Computed values

- orthorhombic Ca3Rh8B6 [Fmmm], r2SCAN structure, axes a < b < c: r²SCAN + spin-orbit coupling + Boltzmann transport with a constant relaxation time (remark: the same calculation in r2SCAN missed its lab check on Hall coefficients for a constant mean free path) low-field Hall coefficient R0 for H ∥ a at T = 295 K 6.77 ×10⁻¹⁰ m³/C, ordinary Hall coefficient for B ∥ b and ωcτ ≪ 1 at 295 K (RH < 0 for electrons) 1.40 ×10⁻¹⁰ m³/C, low-field ordinary Hall coeff. (295 K, B ∥ c, n-type negative) 3.45 ×10⁻¹⁰ m³/C, direction-averaged ordinary low-field Hall coefficient RH at 295 K (negative for electrons) 3.87 ×10⁻¹⁰ m³/C
- Cu(111) with a terrace H density of 1.1 per nm², etch step *Cu + *H → CuH(g) (the Cu is an adatom, and takes H from the terrace), 0.88 nm² cell: r²SCAN+rVV10 (remark: not checked against measurements) ΔE_rxn including desorption of the products 2.85 eV
- an O vacancy near the interface of HfO2 on Ge(001), 0.4 Å into the amorphous HfO2 from interface 1, the upper (001) face of Ge against HfO2, total charge +1, reaction: H in the O vacancy → the vacancy + H on a nearby anion: HISS + transition-state theory with a kT/h prefactor (remark: one path at one site in one model; may include a change elsewhere in the stack; not checked against measurements) log10 of the forward rate constant (s⁻¹) from the ZPE-corrected barrier at 125 °C 2.6, log10 of the forward rate constant (s⁻¹) from the ZPE-corrected barrier at 400 °C 7.1, zero-point-corrected log10 of the reverse reaction rate in s⁻¹ at 125 °C -15.0, zero-point-corrected log10 of the reverse reaction rate in s⁻¹ at 400 °C -3.3
- CH2C(O)CC(C)O(a) → CHC(O)CC(C)O(a) + H(a) on the Mo(321) facet: harmonic transition-state theory on rev-vdW-DF2 (remark: this method missed its lab check on barriers) log10 of the forward rate constant in s⁻¹ at 200 °C 10.1, log10 of the forward rate constant in s⁻¹ at 300 °C 10.7, log10 of the forward rate constant in s⁻¹ at 400 °C 11.1, log₁₀(k_−1/s⁻¹), reverse step, per site with θ = 1 for each reacting adsorbate, T = 300 °C 4.6
- amorphous phase of InGaZnO4 (3 K/ps quench), Zn atom (with a share of the trapped electrons; neighbours O at 1.95, 1.97 and 2.02 Å; nearest metal Ga at 2.54 Å; 1.49 Å from the defect) at an O vacancy (charge 0; the missing O was bonded to 1 In, 1 Ga and 2 Zn; nearest metals Ga at 1.5 Å, Zn at 1.5 Å, In at 2.2 Å, Zn at 2.5 Å and Zn at 3.6 Å): DFT (r2SCAN) (remark: such values missed their lab check; a learned potential made the glass; the sign means little, as η is near 1) ⁶⁷Zn NMR quadrupolar coupling parameter C_Q -11.0 MHz, asymmetry parameter η of the electric field gradient tensor 0.93
- SiCl2 adsorbed on Si-terminated TiSi(210) (axes b < c < a): RPBE//rev-vdW-DF2 (remark: the same calculation in rev-vdW-DF2 missed its lab check on binding energies) harmonic Gibbs free energy of adsorption at 10 Pa and 200 °C -0.16 eV, harmonic Gibbs free energy of adsorption at 10 Pa and 300 °C 0.10 eV, harmonic Gibbs free energy of adsorption at 10 Pa and 400 °C 0.36 eV
- 3C-SiC [F-43m], substitutional calcium impurity at the silicon site, charge -1, 1 unpaired electron: DFT (r2SCAN) on-site force constant of Ca along the softest direction 14.8 eV/Å², on-site force constant of Ca along the intermediate principal axis 14.8 eV/Å², on-site force constant of Ca along the stiffest direction 17.2 eV/Å²
- β-Si3N4 [P63/m], substitutional phosphorus impurity at the nitrogen site, charge -1, spin 1/2, on the N site with 3 Si at a mean 1.74 Å, about C1 symmetry, nucleus: Si with 4 N at 1.70 to 1.74 Å, 3.19 Å from the atom with the most spin: DD-PBE0 on HSE06 geometries (remark: this charge is never the stable one; the isotropic part lacks core polarization) isotropic part of the ²⁹Si hyperfine tensor -121 MHz, anisotropic HF interaction constant b for ²⁹Si (defined by A∥ = a + 2b) -6.95 MHz